Computed values

At the PBEsol on r2SCAN geometries level, one impact of a neutral 5 eV Ar atom on graphite(0001) surface (projectile launched 60° from the normal, aimed to miss one top-layer carbon atom by 1.79 Å and another by 1.37 Å, 0 K substrate, taken when the projectile feels the strongest force) (remark: not checked against measurements; one trajectory, not a mean) shows a P.E. w.r.t. the resting slab and a non-interacting projectile of 0.93 eV.